Computed values

DFT (LDA) predicts that BaPbCa2SbBiS (I4mm) has a formation energy of -1.07 eV/atom.